Simulation summary

compound, space group, system, functional, remark, result, experiment
tetragonal BeTl2SiTe4, "I-42m, no. 121", -, hybrid DFT (HSE06), -, a-axis lattice constant 8.547 angstrom; c-axis lattice parameter 6.588 angstrom; mass density 6.599 g cm⁻³; mean distance to the closest neighbouring atom 2.698 angstrom; minimum distance between any two atoms 2.494 angstrom, -
rhombohedral MgTe (magnesium telluride), "R-3m, no. 166", "arsenic-for-tellurium substitution (As_Te), 1 out of 14", SevenNet-l3i5+D3(BJ) (machine-learned potential), doubtful: it relaxed to a cell whose proportions differ from the given one's by over 8%, substitution energy 1.23 eV, -
rhombohedral Sc4Au3Sn, "R-3m, no. 166", "zinc-for-tin substitution (Zn_Sn), 1 out of 4", HSEsol, -, electronic density of states near the Fermi level (within about 0.4 eV) 0.483 states/eV per atom, -
trigonal Pd2Ga2Al, "P-3m1, no. 164", -, DFT (PBEsol), -, bulk modulus K 133 GPa, -
trigonal Mg2Ga2S5, "P-3m1, no. 164", "freestanding sheet, 1L", DFT-LDA, -, valence band maximum below the vacuum level 5.59 eV, -
tetragonal SmAu2Si2(1 0 0), "I4/mmm, no. 139", 6.4-Å-thick slab, DFT (PBEsol), -, calculated bandgap energy 0.00 eV, -
F₆K₂NaZn, "I4/m, no. 87", "rubidium substituting for potassium, 1/6 substitution", DFT (PBEsol), -, substitution energy 0.00 eV, -
trigonal CaMg2S3, "P-3m1, no. 164", -, PBEsol+D3, -, harmonic mean of the directional hole effective masses 0.500 m0, -
tetragonal YZrCo2, "P4/mmm, no. 123", "calcium-for-yttrium substitution (Ca_Y), 1 out of 8", PBEsol+DMFT, -, largest local d moment surviving at long times in the paramagnet 0.486 μB; max. instantaneous d moment 1.501 μB, -
trigonal ScAl2Si2(0001), "P-3m1, no. 164", 12.3-Å-thick slab, hybrid DFT (HSE06), doubtful: it includes the strain energy of another functional's geometry, surface energy σ 1.00 J/m2, -
monoclinic CoNi6Ge, "Cm, no. 8", close dopant pair, DFT (PBEsol), -, electronic density of states near the Fermi level (within about 0.4 eV) 1.238 states/eV per atom; degree of spin polarisation around EF -44.86 %; total spin magnetic moment of the cell 7.549 μB; largest local magnetic moment (spin contribution) 1.800 μB; pair interaction energy (negative = attractive) 0.095 eV, -
Mg3Rh2NiIn3, P-62m, "(10-10) surface, 6.5 Å film", DFT (r2SCAN), -, mean distance to the closest neighbouring atom 2.664 angstrom; z_max − z_min of the slab's atomic positions 5.159 angstrom; minimum distance between any two atoms 2.639 angstrom, -
tetragonal La2FeZnC, "P4/mmm, no. 123", "nickel-for-zinc substitution (Ni_Zn), 1 out of 6", DFT (r2SCAN), "doubtful: the cells may be in different spin or electronic states, so their differences needn't come from the stated change", "a-axis lattice constant 5.363 angstrom; c-axis lattice parameter 3.689 angstrom; doped-site bond distance d_avg, averaged over the 8 nearest neighbours 3.192 angstrom; relative variation of the volume per atom 1.550 %", -
Ti5Pt3, Cmmm, "Zn substituting for Pt (next to 4 Pt and 8 Ti), 1 in 12", DFT (PBEsol), -, substitution energy 1.23 eV, -
BaMg2FeH8, P-3m1, "(10-10) surface, 11.7 Å film", HISS, -, calculated bandgap energy 4.43 eV, -
trigonal BaCaCu2Si2(11-20), "P-3m1, no. 164", 4.1-Å-thick slab, hybrid DFT (HSE06), -, electronic density of states near the Fermi level (within about 0.2 eV) 0.479 states/eV per atom, -
Ta2GaC MAX phase, -, -, hybrid DFT (HSE06), -, electronic density of states near the Fermi level (within about 0.4 eV) 0.286 states/eV per atom, -
tetragonal RbMnCl2Br, "I4/mcm, no. 140", -, DFT (PBEsol), -, largest local magnetic moment (spin contribution) 4.303 μB, -
VW4Si10, Fmmm, "neutral W vacancy (site 2 of 2), 45-atom cell, from the pure elements", rev-vdW-DF2, doubtful: it includes the strain energy of another functional's geometry, energy of formation 3.29 eV, -
VTaO4, C2/m, "neutral F interstitial, 36-atom cell", mBEEF, -, calculated width of the largest electronic gap close to EF 0.554 eV; calculated occupied-unoccupied gap 0.554 eV, -
tetragonal La4YIn5(1 1 0), "P4/mmm, no. 123", 8.1-Å-thick slab, PET-OMat-S (machine-learned potential), doubtful: the cell's symmetry or starting geometry may have kept it from a lower structure, surface energy σ 0.75 J/m2, -
tetragonal LiPdH, "P4/mmm, no. 123", "neutral hydrogen vacancy (V_H), 48-atom supercell", DFT (PBEsol), -, electronic density of states near the Fermi level (within about 0.4 eV) 0.146 states/eV per atom, -
Sr2Rh, -, "(111) film, about 8 Å thick, with La for the outermost Sr", WC, -, work function Φ 2.66 eV, -
orthorhombic Pb2CdS3(1 0 0), "Imm2, no. 44", 6.3-Å-thick slab, r²SCAN+rVV10, doubtful: it includes the strain energy of another functional's geometry, surface energy σ 0.77 J/m2, -
hexagonal Ag3Sn(10-10), "P63/mmc, no. 194", 10.3-Å-thick slab, DFT (PBEsol), -, calculated bandgap energy 0.00 eV, "bulk Ag3Sn (Pmmn): band gap = 0 eV (a metal, no gap)"
tetragonal SrIr2Ge2(1 0 0), "I4/mmm, no. 139", 4.2-Å-thick slab, HISS, -, work function Φ 4.18 eV, -
monoclinic Pb8Se3Te5, "P2/m, no. 10", "neutral native selenium interstitial (Se_i), relative to the pure elements, supercell of 32 atoms", rev-vdW-DF2, -, energy of formation 1.60 eV, -
zinc orthosilicate-V, "Imma, no. 74", -, DFT (r2SCAN), -, formation enthalpy -2.21 eV per atom, "Zn2SiO4 (R-3): formation enthalpy = -1636.7 kJ/mol, or -2.4233 eV/atom (298 K)"
orthorhombic Pt2CuAl6, "Immm, no. 71", "neutral aluminum antisite on the platinum site (Al_Pt), 36-atom supercell", DFT (r2SCAN), -, mean outward relaxation of the nearest neighbours around the defect 0.086 angstrom; greatest distance moved by any host atom 0.104 angstrom, -
Ca6Pd2Ge, P31m, "Pt substituting for Pd, 1 in 6", BEEF-vdW, doubtful: it includes the strain energy of another functional's geometry, substitution energy -0.63 eV, -
MoO2Cl2 (dichlorodioxomolybdenum(VI)), -, freestanding sheet, r²SCAN+rVV10, -, E_vac − E_CBM 5.64 eV, -
rhombohedral Ag3Zn2Al6, "R-3m, no. 166", -, r²SCAN+D3(BJ)-ATM, -, electronic density of states near the Fermi level (within about 0.4 eV) 0.312 states/eV per atom, -